r²SCAN predicts that Fe interstitial at the 30° Shockley partial dislocation in Ge (germanium) (#227) (Burgers vector 1/6⟨112⟩, line along ⟨110⟩, glide plane (111), core structure: glide set, with its core atoms paired along the line, one defect per 16.1 Å of line) has a shortest bond length of Fe at the dislocation core in the -1 charge state of 2.33 Å, a Löwdin Q(Fe), core site, charge state -1 of 0.78 e, a Hirshfeld μ(Fe), core site, charge state -1 of 2.73 Bohr magnetons, a lowest-energy site to core center distance (q = -1) of 1.0 Å and a Voronoi excess volume, before segregation, of its most favourable core site at charge -1 of 1.6 %.